First-principles data

Task: estimate the CCSD(T)//ωB97X-D3(BJ) result for the gas-phase abstraction WOF4 + GeH3 → WOF3 + GeH3F (remark: the same calculation in ωB97M-V missed its lab check on activation energies; strong spin-orbit coupling is left out; its basis overbinds saddles with such heavy atoms, so the barrier is probably too low).
Answer: activation enthalpy ΔH‡ at 298 K for the doublet pathway from isolated reactants 36.6 kJ/mol

Task: estimate the RPBE on r2SCAN geometries result for a Sb_Mo center in cubic Mo3 Si1 (Pm-3n) (remark: not checked against measurements).
Answer: dissolution energy of Sb with elemental bulk Sb and Mo as reference states 3.45 eV

Q: What does LAK on r2SCAN geometries give for Te-substituted AlSb (F-43m, Sb-site dopant fraction 6.25%, dopant concentration 1.1×10²¹ cm⁻³) (periodic doping, neutral charge state, lattice vectors held at pristine r2SCAN+rVV10 values, SOC off) (remark: not checked against measurements)?
A: The number of free electrons per dopant atom is 1.

Q: What does r2SCAN on HSE06 geometries give for a vacancy of Al next to interstitial H in θ-Al2O3 (C2/m) (charge +1, spin 3/2, on the Al site with 4 O at a mean 1.77 Å, about Cs symmetry, nucleus: Al with 4 O at 1.75 to 1.80 Å, 3.38 Å from the atom with the most spin, mean of 2 alike)?
A: The ²⁷Al quadrupolar coupling constant is -8.11 MHz and the net spin within the atom's Voronoi cell is -0.003 electrons.